1. CoPdSi2 [P2_1]: PBEsol near-Fermi-level density of states (DOS, window half-width ≈ 0.2 eV) 0.419 states/eV per atom
2. hexagonal close-packed Re (10-10), 11.9 Å film: SevenNet-l3i5 (machine-learned potential) surface energy σ 2.49 J/m2
3. ordered Mg0.75Zn0.25F2 [Immm]: r²SCAN average ε_∞ 2.057, directionally averaged long-wavelength refractive index 1.434
4. NaLiO [F-43m]: SevenNet-l3i5+D3(BJ) (machine-learned potential) atomic volume 11.1 Å3/atom
5. carobbiite (KF), (110) surface plane, 3.8 Å film: HSE06@PBE IP 7.62 eV [lab value: KF (Fm-3m): ionisation energy 10.44 eV (photoelectric threshold)]
6. ordered Zn0.5Cd0.5Te0.5Se0.5 [Pmm2]: PBE atomic volume 29.6 Å3/atom
7. MoSTe [P3m1], neutral sulfur-site vacancy (V_S) (site 3 of 4), 36-atom cell, from the pure elements: r²SCAN+rVV10 (remark: doubtful: it includes the strain energy of another functional's geometry) energy of formation 3.11 eV
8. CaH2O2 [P-3m1], sheet, 3 layers: PBE+D3(BJ) electron affinity 1.07 eV
9. CdCl2-type MgCl2, freestanding sheet, 1 layer: r²SCAN electron affinity 1.63 eV
10. cubic diamond (C), (110) surface plane, 15.1 Å film, hydrogen-capped: PBE IP 2.99 eV
11. Ge3HfSi2N8 [C2]: LDA (remark: doubtful) harmonic average of the effective mass of holes over crystal directions 1.520 mₑ
12. CuAu-ordered GaP0.5As0.5, neutral arsenic-on-gallium antisite (As_Ga), 32-atom cell, from the pure elements: AM05 (remark: doubtful: it includes the strain energy of another functional's geometry) energy of formation 2.26 eV
13. ordered Zn0.75Cd0.25Te0.25Se0.75 [R3m]: Stillinger-Weber (force field) shear modulus (VRH average) 30.65 GPa, E_Hill 79.50 GPa, highest Γ-point phonon frequency of the simulation cell 315.8 cm^-1, alloy formation enthalpy from the P-43m parent compounds Zn3CdTe4 and Zn3CdSe4 17.32 meV per atom, Poisson's ratio (Hill) 0.297, longitudinal wave speed c_L in a polycrystal 4.393 km s⁻¹
14. ordered Hf0.5Zr0.5CuSi2 [P4mm], neutral silicon-on-copper antisite (Si_Cu), 32-atom cell: PBE near-Fermi-level density of states (DOS, window half-width ≈ 0.4 eV) 0.234 states/eV per atom
15. ordered Sn0.25Ge0.75S0.5Se1.5, freestanding sheet: PBEsol (remark: doubtful: the gap is so narrow that the bands may be crossed or inverted) calculated VBM–CBM gap 0.10 eV
16. W, (001) film, about 14 Å thick, with Ti for the outermost W: LDA near-Fermi-level density of states (DOS, window half-width ≈ 0.2 eV) 0.818 states/eV per atom
17. Hf4CN3 [Pm-3m]: PET-OMAD-S (machine-learned potential) B_0 260 GPa
18. delafossite PdCoO2 (11-20) [R-3m], 5.6 Å film: LDA near-Fermi-level density of states (DOS, window half-width ≈ 0.2 eV) 0.665 states/eV per atom
19. tetragonal BaO2 (110), 8.0 Å film: PBEsol (remark: doubtful: the cell, or its vacuum, may be too small for this result) calculated E_g^dir 2.498 eV
20. brookite TiO2: r²SCAN calculated VBM–CBM gap 2.72 eV [lab value: band gap 3.2 eV (brookite, approximate)]
21. Au2ZnSiO4 [P-3m1], sulfur replacing oxygen (S_O) (3-fold site), 1 in 16: SCAN (remark: doubtful) near-Fermi-level density of states (DOS, window half-width ≈ 0.4 eV) 0.515 states/eV per atom
22. NiAg2Al3 [P4/mmm]: PET-OMat-S (machine-learned potential) formation energy -0.23 eV per atom
23. HfSnS3Se [Cm]: PBE (remark: doubtful) near-Fermi-level density of states (DOS, window half-width ≈ 0.2 eV) 0.102 states/eV per atom
24. ordered In0.5Ga0.5Se [R3m], freestanding sheet, 1 layer: rVV10 (remark: doubtful) electron affinity 4.69 eV